## distorted, bare (100) slab of cubic TaN, surface Ta atom (bonded to 5 N, and to O of the adsorbate; 0.7 Å below the adsorbate-free surface's top heavy atom; one of 2 alike) beside intact adsorbed hexafluoroacetylacetone (enol), adsorbate coverage of 0.65 per nm²
r²SCAN ΔSCF on r²SCAN+rVV10 geometries results
remark: its lab check passed, but had no case like this; the thin slab distorts; the surface is metastable, as it has a lower form; the slab is probably too thin, so it may be 0.4 eV off
Ta 4f7/2 BE shift from the substrate signal: 0.06 eV
initial-state component of the Ta 4f7/2 binding energy shift with respect to the substrate line: -0.03 eV
ΔBE_final(Ta 4f7/2) vs. substrate peak: 0.09 eV